Simulation summary

According to r²SCAN, Mg₄Au₂Ga₅ (P2/m) has a gold 5d density of states at the Fermi energy per eV per gold atom of 0.052, a gallium 4s density of states at the Fermi energy per eV per gallium atom of 0.089 and a gallium 4p density of states at the Fermi energy per eV per gallium atom of 0.39.
According to HSE, KIn₂PuI₆ (R3) has a theoretical bandgap energy of 2.0 eV.
At the r2SCAN+rVV10 level, Ag₂InGaTe₄ (I4̄2m) shows a n(Ag 4d) per atom summed over filled states of 9.9, an occupied Ag 4d band center relative to the valence band maximum of -4.06 eV, a n(In 5s) per atom summed over filled states of 1.1, an occupied In 5s band center relative to the valence band maximum of -6.31 eV, a n(In 5p) per atom summed over filled states of 1.7 and a n(Ga 4s) per atom summed over filled states of 1.2.
At the r²SCAN level, Sc₆ZnP₂S₃ (C2/m) shows a bandwidth of hyperbolic dispersion of 0.00 eV and a ⟨ε2^inter⟩ (800–2500 nm) of 27.
At the r2SCAN+rVV10 level, Hf(HPO₃)₂ (P3̄) shows an average Hf Bader charge of 2.87 e, an average H Bader charge of -0.57 e, an average P Bader charge of 3.70 e and an average O Bader charge of -1.52 e.
According to HSE, FeTiIrO₆ (P3̄1c) has a size of the largest magnetic moment inside any iron atomic sphere of 4.04 Bohr magnetons and a size of the largest magnetic moment inside any iridium atomic sphere of 0.76 Bohr magnetons.
According to r²SCAN, Sr₃HgPtO₆ (R3̄c) has an average electron effective mass of 0.50 m0.
At the r²SCAN level, LaZn₃As₃ (Pnma) shows a theoretical bandgap energy of 0.4 eV.
At the r2SCAN+rVV10 level, C₄H₅N₃O₅ (Cmc2₁) shows a splitting of the top two valence bands of 0.03 eV.
At the r2SCAN+rVV10 level, C18H24CuN12O10V2 (P-1) shows a N–H nearest-neighbor distance of 1.02 Å, a C–H nearest-neighbor distance of 1.07 Å, a C–N nearest-neighbor distance of 1.32 Å, a NN O–O separation of 1.44 Å, a V–O nearest-neighbor distance of 1.61 Å and a Cu–N nearest-neighbor distance of 1.99 Å.
According to r²SCAN, CoMn₂Te₄ (Fd3̄m) has a n(Co 3d) per atom summed over filled states of 7.7, an occupied Co 3d band center relative to the Fermi level of -2.37 eV, a n(Mn 3d) per atom summed over filled states of 5.5, an occupied Mn 3d band center relative to the Fermi level of -3.33 eV, a n(Te 5s) per atom summed over filled states of 1.9 and an occupied Te 5s band center relative to the Fermi level of -11.28 eV.
According to r2SCAN+rVV10, CaTc2O8 (P-3m1) has an average electron effective mass of 2.10 m0.
At the r2SCAN+rVV10 level, Cs₂CuCmBr₆ (Fm3̄m) shows a formation enthalpy of -1.7 eV per atom.
According to r²SCAN, Ti₄VIr₃ (Pmmm) has a formation enthalpy of -0.8 eV per atom.
According to r²SCAN, Y₂FeIn₃ (P6₃/mmc) has an average Y Bader charge of 1.45 e, an average Fe Bader charge of -0.32 e and an average In Bader charge of -0.86 e.
At the r²SCAN level, 121Sb Mössbauer spectroscopy of Nb₅VSb₂ (P4̄m2) shows a δ(Sb) relative to InSb of 3.32 mm/s, a signed quadrupole coupling constant (QCC) of Sb of -1.22 mm/s, a principal EFG component Vzz at the Sb site of 2.78 ×10²¹ V/m² and an electric field gradient asymmetry η at the antimony nucleus of 0.17.